{"formula": "the reaction Ta(NH)Cl3* → TaCl3* + NH* on N-terminated ε-TaN(10-11)", "xc": "harmonic transition-state theory on r2SCAN+rVV10//rev-vdW-DF2", "remark": "the same calculation in rev-vdW-DF2 missed its lab check on barriers; the saddle has no imaginary mode on a rigid slab; the barrier may be too low, as DFT didn't follow the whole path", "log10 k_fwd (s⁻¹) at 200 °C": 5.4, "log10 k_fwd (s⁻¹) at 300 °C": 6.7, "log10 k_fwd (s⁻¹) at 400 °C": 7.6, "log10 of the site-normalized backward rate constant in s⁻¹ at unit coverages, 300 °C": 5.8}
{"formula": "decomposition step of surface-bound cyclic C(CH2CH3)CH2CH2CH2CH2CH to cyclic C(CH2CH3)CH2CH2CH2CHCH plus adsorbed H on Mo(111)", "xc": "harmonic transition-state theory on rev-vdW-DF2", "remark": "this method missed its lab check on barriers", "log10 k_fwd (s⁻¹) at 200 °C": 12.2, "log10 k_fwd (s⁻¹) at 300 °C": 12.3, "log10 k_fwd (s⁻¹) at 400 °C": 12.4, "log10 of the site-normalized backward rate constant in s⁻¹ at unit coverages, 300 °C": 6.8, "log10 of the reactive sticking coefficient at 300 °C": 0.0}
{"formula": "decomposition of adsorbed SiH2N(C(CH3)(NCH3))(CH3) to adsorbed SiHN(C(CH3)(NCH3))(CH3) and adsorbed H over Cu(111)", "xc": "harmonic transition-state theory on RPBE//rev-vdW-DF2", "log10 k_fwd (s⁻¹) at 200 °C": 8.0, "log10 k_fwd (s⁻¹) at 300 °C": 8.9, "log10 k_fwd (s⁻¹) at 400 °C": 9.6, "log10 of the site-normalized backward rate constant in s⁻¹ at unit coverages, 300 °C": 10.5}
{"formula": "the reaction CH3CH* → CH2CH* + H* on Si-terminated TiSi(210) (axes b < c < a)", "xc": "harmonic transition-state theory on RPBE//rev-vdW-DF2", "log10 k_fwd (s⁻¹) at 200 °C": 7.1, "log10 k_fwd (s⁻¹) at 300 °C": 8.1, "log10 k_fwd (s⁻¹) at 400 °C": 8.9, "log10 of the site-normalized backward rate constant in s⁻¹ at unit coverages, 300 °C": 11.4}